{"compound": "InGaZnO₄ in the amorphous state", "system": "O atom (bonded to 1 Ga and 2 Zn at 1.86 to 2.00 Å), quenched sample no. 1, free of defects", "method": "HSE06 on r2SCAN geometries", "remark": "such values missed their lab check; a learned potential made the glass", "¹⁷O C_Q [MHz]": 4.20}